CuO₅Ti₂ (space group C2/c), neutral Cu-site vacancy (VCu), 32-atom cell by r2SCAN meta-GGA => total magnetization of the cell 1 μB, maximum local spin moment 0.912 μB
CuGaSr₂ (space group R3m), Na-on-Sr substitution (NaSr) (site 1 of 2), 1 in 14 by HSE06 hybrid DFT => substitution energy E_sub 0.7 eV
ordered GaP₀.₅Sb₀.₅ (space group P1), In-on-Ga substitution (InGa) (site 4 of 6), 1 in 12 by r2SCAN meta-GGA => cell parameter a 4.124 Å, b 7.150 Å, c 10.85 Å, ⟨dNN⟩ (dopant site, 4-fold coordination) 2.641 Å, relative change in volume per atom 1.945 %
Co₄Ni₄Pt₅ (space group P1̄), Ga-on-Co substitution (GaCo), 1 in 8 by DFT (PBEsol) => D(E) averaged from about 0.4 eV below to about 0.4 eV above EF 1.177 states/eV per atom, electron spin polarization in an energy window around EF -52.72 %, total magnetization of the cell 20.61 μB, maximum local spin moment 1.871 μB